First-principles data

When an O atom (neighbours Ga at 1.80 Å (which has 3 O), Ga at 1.96 Å (4 O), Zn at 2.13 Å (5 O); 2.98 Å from the defect) at an O vacancy holding one H (charge -1; as H on metal; the missing O was bonded to 2 In, 1 Ga and 1 Zn; nearest metals Zn at 1.9 Å, Ga at 2.0 Å, In at 2.6 Å, In at 2.8 Å and Ga at 3.2 Å) in amorphous InGaZnO4 of low density (5.53 g/cm³) is calculated with LAK ΔSCF on r2SCAN geometries (remark: not checked against measurements; a learned potential made the glass; metals trap two of the electrons, and in HSE06 such forms are almost never as stable as charge +1; without the cell's charged background, about 0.2 eV higher per unit of positive charge), the O 1s core-level shift (CLS) from the mean O binding energy in the pristine film is -0.32 eV.